Formula  Symmetry  Case  Method  Conduction-electron plasma energy [eV]
BaSrBi₆  #225  -  r2SCAN+rVV10, from the optical spectrum  6.40
ScZrPCl2  P3m1  -  r2SCAN+rVV10, from the optical spectrum  3.82
ZrCl3  R-3c  -  r2SCAN+D4, from the optical spectrum  2.67
Li₆Pt₇Al₁₆  #225  wavelength: 633, thickness: 10  PBEsol, from the optical spectrum  3.81